{"compound": "bare (1̄11) surface of monoclinic ZrO₂", "system": "F atom (bonded to C; one of 3 alike) of intact adsorbed CF3COOH, surface coverage 0.75 nm⁻²", "method": "r2SCAN+rVV10", "remark": "at best metastable, as a reacted form is lower; a bond of the surface opens", "bond length F-C [Å]": 1.34, "height above the adsorbate-free surface's top heavy atom [Å]": 2.6}